Calculated properties

* NiSiTe [Pca21, no. 29]: r2SCAN heat of formation -0.1 eV/atom
* ZrNbSi [P4/nmm, no. 129]: r2SCAN heat of formation -0.8 eV/atom
* Zn4Be3Si3O12S [P-43n]: r2SCAN heat of formation -2.5 eV/atom
* C18H14N2O6 [P-1, no. 2]: r2SCAN+rVV10 heat of formation -0.2 eV/atom
* AgCuIn2Sn2S8 [Imm2, no. 44]: r2SCAN heat of formation -0.6 eV/atom
* Zr4TiZn5 [P4/mmm]: r2SCAN heat of formation -0.3 eV/atom
* CaScPt [P4/nmm, no. 129]: r2SCAN heat of formation -0.9 eV/atom
* Y5Co2Te [I4/mcm]: r2SCAN heat of formation -0.4 eV/atom
* Y5Mg2Fe2 [Cmce, no. 64]: r2SCAN heat of formation 0.1 eV/atom
* V2Mo3 [R-3m]: r2SCAN heat of formation -0.1 eV/atom
* SrMgGa2Al [I-4m2]: r2SCAN heat of formation -0.4 eV/atom
* Rb2ZnGe2O6 [C2221, no. 20]: r2SCAN heat of formation -1.9 eV/atom
* KCd2P3O10 [P21/m]: r2SCAN heat of formation -2.2 eV/atom
* CaMg2In3 [P63/mmc, no. 194]: r2SCAN heat of formation -0.3 eV/atom
* YPd2Sn [P63/mmc, no. 194]: r2SCAN heat of formation -0.9 eV/atom
* V6FeGa [Amm2]: r2SCAN heat of formation -0.1 eV/atom
* Cs2KUS4 [P2/m, no. 10]: r2SCAN+rVV10 heat of formation -1.6 eV/atom
* C12H10Cl2N2O4Pd [P-1]: r2SCAN+rVV10 heat of formation -0.4 eV/atom
* Ba2CeZrS6 [P21/c]: r2SCAN+rVV10 heat of formation -2.2 eV/atom
* K3LuV2O8 [P21/m]: r2SCAN heat of formation -2.8 eV/atom
* Rb2CrSe3 [Cmcm, no. 63]: r2SCAN+rVV10 heat of formation -1.0 eV/atom
* Cs2PdBr2F2 [Pmm2]: r2SCAN+rVV10 heat of formation -1.9 eV/atom
* BaSrNi3 [P3m1, no. 156]: r2SCAN+rVV10 heat of formation 0.0 eV/atom
* MgAg2Au2Ga [Pmc21, no. 26]: r2SCAN heat of formation -0.2 eV/atom